Formula & Space group & System & Functional & Remark & Result \\
\hline
ZrN & Fm-3m & Na on Zr's site & optB86b-vdW on r²SCAN geometries & not checked against measurements & solution energy (against bulk Na and bulk Zr) 2.30 eV \\
Mo2C & Pbcn & Al_{Mo} & r2SCAN & not checked against measurements & solution energy (against bulk Al and bulk Mo) 0.36 eV \\
an extra Al atom in hydrogenated amorphous silicon carbide (SiC:H) with 42% H & - & charge +3, Fermi level at mid-gap, mean over cells' lowest sites & HSE06 on r²SCAN geometries & not checked against measurements; the glass is a bond-switching model & solution energy (against a free Al atom) 1.93 eV \\
Ti2N & P42/mnm & oxygen trapped by the nitrogen vacancy, O next to 6 Ti, including the vacancy's formation, O taken from O2 gas, removed N referred to the pure element & r²SCAN+rVV10 on rescaled r²SCAN geometries & not checked against measurements & solution energy (without zero-point energy) -1.48 eV; solution energy (with zero-point energy from r2SCAN) -1.44 eV \\
TiAl3 & I4/mmm & Au_{Ti} & RPBE on r²SCAN geometries & not checked against measurements & solution energy (against bulk Au and bulk Ti) 1.49 eV \\
amorphous SiO2 with one OH group per six Si atoms (Si36O75H6 model) & - & one triplet O2 molecule, at one cell's lowest site, centred 2.9 Å from the nearest atom of the undisturbed glass, closest contact O to H 2.89 Å & PBE0-D3(BJ) on r²SCAN+rVV10 geometries & not checked against measurements; the glass is a bond-switching model; the search can miss sites where the gas takes an electron or reacts & solution energy (from the free gas, negative if bound) -0.19 eV \\
Si28B6P4O75 model of BPSG with three B and two P for every 14 Si & - & one HCl molecule, at one cell's lowest site, centred 2.67 Å from the nearest atom of the undisturbed glass, closest contact H to O 1.48 Å & PBE0-D3(BJ) on r²SCAN+rVV10 geometries & not checked against measurements; the glass is a bond-switching model; for the intact gas, which may also react with the glass & solution energy (from the free gas, negative if bound) -0.53 eV \\
Nb & Im-3m & interstitial C, most stable site, C next to 6 Nb, C taken from diamond & PBEsol on rescaled r²SCAN geometries & the same calculation in r2SCAN missed its lab check on heats of solution & solution energy (without zero-point energy) -0.83 eV \\
non-crystalline SiBCN with 8 atom % H (represented by Si28B24N54C8H10) & - & one CH4 molecule, at one cell's lowest site, centred 2.61 Å from the nearest atom of the undisturbed glass, closest contact H to H 2.04 Å & r²SCAN on r²SCAN+rVV10 geometries & not checked against measurements; the glass is a bond-switching model; bonds of the glass change; for the intact gas, which may also react with the glass; counted from a lower form of the glass & solution energy (from the free gas, negative if bound) 0.25 eV \\
Ta2C & P-3m1 & Co on C's site & optB86b-vdW on r²SCAN geometries & not checked against measurements & solution energy (against bulk Co and diamond) 5.61 eV \\
an extra Cu atom in amorphous Sc2O3 & - & charge -1, Fermi level at mid-gap, mean over cells' lowest sites & r2SCAN & not checked against measurements; a learned potential made the glass & solution energy (against bulk Cu) 3.42 eV; solution energy (against a free Cu atom) -0.48 eV \\
an extra In atom in hydrogenated amorphous silicon nitride (SiN:H) with 20% H & - & charge +3, Fermi level at mid-gap, mean over cells' lowest sites & DD-PBE0 on r²SCAN geometries & not checked against measurements; the glass is a bond-switching model; the guest binds to a flaw of the glass in some cells & solution energy (against a free In atom) 2.33 eV \\
excess Ta atom in non-crystalline MoN & - & relaxed from the largest voids, mean over sites & r2SCAN & not checked against measurements; a learned potential made the glass & solution energy (against bulk Ta) -1.39 eV \\
hydrogenated amorphous silicon carbide (SiC:H) with 42% H (modelled as Si40C44H60) & - & one He atom, at one cell's lowest site, centred 2.89 Å from the nearest atom of the undisturbed glass, closest contact He to H 2.89 Å & r²SCAN+rVV10 & not checked against measurements; the glass is a bond-switching model & solution energy (from the free gas, negative if bound) -0.04 eV; zero-point correction to the solution energy 0.01 eV \\
organosilicate glass (SiCOH) with 25% of its bridges as Si-CH2-Si (Si32C16O48H32 model) & - & one HF molecule, at one cell's lowest site, centred 2.38 Å from the nearest atom of the undisturbed glass, closest contact H to O 1.61 Å & r²SCAN on r²SCAN+rVV10 geometries & not checked against measurements; the glass is a bond-switching model & solution energy (from the free gas, negative if bound) -0.44 eV \\
bond-switching model of amorphous SiO2 at normal density & - & one H2O molecule, at one cell's lowest site, centred 2.32 Å from the nearest atom of the undisturbed glass, closest contact H to O 1.85 Å & PBE0-D3(BJ) on r²SCAN+rVV10 geometries & not checked against measurements; the glass is a bond-switching model & solution energy (from the free gas, negative if bound) -0.52 eV \\
excess K atom in non-crystalline Ru50Ta50 & - & relaxed from the largest voids, mean over sites & PBEsol on r²SCAN geometries & not checked against measurements; a learned potential made the glass & solution energy (against bulk K) 5.34 eV; solution energy at the easiest hop's saddle (against bulk K) 6.61 eV \\
NiAl & Pm-3m & B_{i}, most stable site, B next to 2 Ni and 4 Al, B taken from B2H6 with release of H2 & PBEsol on rescaled r²SCAN geometries & not checked against measurements & solution energy (without zero-point energy) 2.85 eV; solution energy (with zero-point energy from r2SCAN) 2.54 eV \\
single Mg impurity in organosilicate low-k glass (SiCOH) with one methyl group for each three Si & - & charge +2, Fermi level at mid-gap, mean over cells' lowest sites & r²SCAN+rVV10 on r²SCAN geometries & not checked against measurements; the glass is a bond-switching model & solution energy (against bulk Mg) 0.25 eV; solution energy (against a free Mg atom) -1.56 eV \\
Ru & P63/mmc & Ag_{Ru} & optB86b-vdW on r²SCAN geometries & not checked against measurements & solution energy (against bulk Ag) 1.87 eV \\
single La interstitial in amorphous SiOₓ, x = 1.5 & - & charge +2, Fermi level at mid-gap, mean over cells' lowest sites & r2SCAN & not checked against measurements; the glass is a bond-switching model; the glass settled further in some cells & solution energy (against bulk La) 0.89 eV; solution energy (against a free La atom) -3.04 eV \\
excess Al atom in non-crystalline TaN & - & relaxed from the largest voids, mean over sites & r2SCAN & not checked against measurements; a learned potential made the glass & solution energy (against bulk Al) 0.55 eV \\
HfN & Fm-3m & Mn on N's site, rich limits set by the pure elements or spontaneous vacancies, ignoring other compounds & r2SCAN & not checked against measurements & solution energy (Hf-rich, Mn from bulk Mn) 4.36 eV; solution energy (N-rich, Mn from bulk Mn) 5.24 eV \\
excess Ru atom in non-crystalline Ru37Ta37N26 & - & relaxed from the largest voids, mean over sites & RPBE on r²SCAN geometries & not checked against measurements; a learned potential made the glass & solution energy (against bulk Ru) 1.07 eV \\